Calculated properties

β-Ga2O3 (space group C2/m), F on O's site next to N on O's site; HSE06; metastable charge-state transition level (3+/2+) referenced to the VBM 0.29 eV; metastable charge-state transition level (3+/2+) under the CBM 3.89 eV
monoclinic HfO2 (space group P21/c), Sn on Hf's site next to a vacancy of Hf; r2SCAN (remark: Sn_Hf–v_Hf(-4) may not be converged; Sn_Hf–v_Hf can rearrange into a lower defect); metastable charge-state transition level (3-/4-) referenced to the VBM 1.25 eV; metastable charge-state transition level (4-/5-) referenced to the VBM 4.44 eV